Computed values

According to r2SCAN+rVV10, an unsupported 6-cation-layer HfO₂ (001) slab cleaved from the monoclinic P21/c phase ((2×1) surface supercell, unpassivated, 1 Al_Hf + 1 F_O per 53 Å², dopants in the top cation layer) (remark: not checked against measurements; includes a lasting rearrangement of the host) has a mean effective coordination number (ECoN) of Al of 3.9, a ⟨d_bond⟩ of Al of 1.778 Å, an average Bader effective charge of Al of 2.47 e, an average number of cations coordinated to F of 2, a ⟨d_bond⟩ of F of 2.160 Å and an average Bader effective charge of F of -0.75 e.